Calculated properties

formula & space group & system & method & remark & formation energy from the elements [eV per atom] \\
\hline
SnSi2GeO8 & P-4m2 & 1 + 1 superlattice & r2SCAN & doubtful: it includes the strain energy of another functional's geometry & -2.16 \\
GeLa2Pt2Si & Imm2, orthorhombic & 1/1 superlattice & PET-OMat-S (machine-learned potential) & - & -1.13 \\